crystal, symmetry, case, theory, remark, result
PuIn, P4/mmm, "(110) surface, 11.0 Å film", PBEsol+SOC, "doubtful: the cells may be in different spin or electronic states, so their differences needn't come from the stated change", surface energy 1.09 J/m^2
Ru₄YP₂, P4₂/mnm, "(001) slab, 5.6 Å slab", vdW-DF2, -, DOS near E_F (about ±0.2 eV) 1.190 states/eV per atom